DFT results

## elementary step N2O* + * → NO* + N* on Mo(110)
harmonic transition-state theory on optB88-vdW//rev-vdW-DF2 results
remark: the same calculation in rev-vdW-DF2 missed its lab check on barriers; it probably has a faster way to split; only an estimate, as no saddle converged; a reactant or product has no intact minimum
log10 of the backward rate constant in s⁻¹ (300 °C, per site at unit coverages): -9.5

## MoSi2(10-11) surface reaction SiClF2* → SiClF* + F* (hexagonal crystal structure, Si-terminated slab)
harmonic transition-state theory on r2SCAN+rVV10//rev-vdW-DF2 results
remark: the same calculation in rev-vdW-DF2 missed its lab check on barriers
log10 of the forward rate constant in s⁻¹ (200 °C): 12.2
log10 of the forward rate constant in s⁻¹ (300 °C): 12.2
log10 of the forward rate constant in s⁻¹ (400 °C): 12.2
log10 of the backward rate constant in s⁻¹ (300 °C, per site at unit coverages): 10.8

## Au3In (Pmmn), r2SCAN structure, axes a < c < b
HSE06 results
product ρλ of resistivity and mean free path (constant mean free path, along a): 8.49 ×10⁻¹⁶ Ω m²
product ρλ of resistivity and mean free path (constant mean free path, along b): 9.29 ×10⁻¹⁶ Ω m²
product ρλ of resistivity and mean free path (constant mean free path, along c): 10.7 ×10⁻¹⁶ Ω m²
product ρλ of resistivity and mean free path (constant mean free path, from the conductivity's mean over directions): 9.40 ×10⁻¹⁶ Ω m²

## polar orthorhombic (Pca21) HfO2 with Si on 6.25% of the cation sites, (111) film, 0% biaxial strain, Hf30Si2O64 SQS cell, homogeneous polarization switching with polar and spacer layers interchanged
HSE06 on r2SCAN+rVV10 geometries results
remark: not checked against measurements; may be too low, as this method's own top may lie elsewhere; another path to the same state is lower
switching barrier: 10.4 meV per formula unit

## amorphous InGaZnO4, Zn atom (bonded to 5 O at 1.99 to 2.21 Å), defect-free, quenched sample 5
r2SCAN with semicore states results
remark: such values missed their lab check; a learned potential made the glass
quadrupole coupling C_Q of ⁶⁷Zn: 20.6 MHz

## (10-10)-oriented β-Si3N4 with HCl adsorbed on its bare surface to an areal density of 3.0 nm⁻², reaction HCl(g) → HCl(surface, split or whole), 1.32 nm² surface cell
RPBE//r2SCAN+rVV10 results
remark: not checked against measurements; a rebuilt layer, which a real surface needn't reach
mean reaction energy (from zero up to this coverage): -3.63 eV
mean reaction energy (from 2.3 per nm² up to this coverage): -3.20 eV

## an isolated pair of neutral Se and Ru atoms, lowest electronic state found, relative to the separate atoms
scalar-relativistic CCSD(T) results
remark: not checked against measurements
interaction energy (0.45 Å apart): 3148.8 eV
interaction energy (0.5 Å apart): 2244.7 eV
interaction energy (0.6 Å apart): 1197.9 eV
interaction energy (0.7 Å apart): 698.0 eV
interaction energy (0.8 Å apart): 430.7 eV
interaction energy (0.9 Å apart): 271.7 eV

## an isolated pair of neutral Ag and Ba atoms, lowest electronic state found, relative to the separate atoms
scalar-relativistic MP2 results
remark: not checked against measurements
interaction energy (0.45 Å apart): 4791.2 eV
interaction energy (0.5 Å apart): 3539.3 eV
interaction energy (0.6 Å apart): 1986.4 eV
interaction energy (0.7 Å apart): 1160.0 eV
interaction energy (0.8 Å apart): 724.4 eV
interaction energy (0.9 Å apart): 456.5 eV

## Ir(111)-(2×2) with 0.25 ML of O in fcc sites, surface Ir atom (bonded to 9 Ir, and to F of the adsorbate; 1.2 Å below the adsorbate-free surface's top heavy atom) beside reacted hexafluorobutadiene (split into F (on Ir) and C4F5 (on Ir and O)), θ = 0.98 nm⁻²
PBEsol ΔSCF on r2SCAN+rVV10 geometries results
remark: its lab check passed, but had no case like this; other products may be lower
core-level Ir 4f7/2 binding energy (from the Fermi level, calibrated to one measured line): 60.80 eV
core-level Ir 4f7/2 binding-energy shift (relative to the substrate's own line): -0.01 eV

## H on O's site in a stack of orthorhombic Hf0.5Zr0.5O2 between TiN(111) electrodes, 0.9 Å from the electrode's outer plane at interface 1, at a site bonded to 3 Ti + 1 Zr, 6.3×10¹³ per cm²
HSE06 results
remark: one site in one model; includes a false magnetism of the electrode
number of Bader electrons that the electrode gains from the defect: 0.39
Bader charge of the H atom: -0.77 e

## aqueous cleavage of the Si-Si bond of SiF-Si at a corner of a ten-atom cage cut from silicon and capped with H, as on a (111) face (a cluster model of silicon) by water, model with 3 extra explicit waters, reacting associatively in pure water
ωB97M-V/SMD//B3LYP-D4 results
remark: this method missed its lab check; a lower path may exist
gas-phase electronic part of the Gibbs energy barrier at 25 °C: 125.7 kJ/mol
continuum solvation part of the Gibbs energy barrier at 25 °C: -64.9 kJ/mol
zero-point part of the Gibbs energy barrier at 25 °C: -2.5 kJ/mol
thermal enthalpy part of the Gibbs energy barrier at 25 °C: 1.5 kJ/mol
entropic (-TΔS) part of the Gibbs energy barrier at 25 °C: 41.7 kJ/mol

## 4H-SiC(0001), with one H on each top Si atom, etch step (*C)3SiH + CF3(g) → (*C)3Si• + CHF3(g) (CF3• taking H), 0.98 nm² cell
r2SCAN+rVV10 results
remark: on the hexagonally stacked one of this polytype's two terraces
zero-point correction to the activation barrier (from the adsorbed state): -0.09 eV
zero-point correction to the transition-state energy (relative to the separated reactants): -0.08 eV
zero-point correction to the adsorption energy before reaction: 0.01 eV
zero-point correction to the reaction energy (from the separated reactants to the separated products): 0.11 eV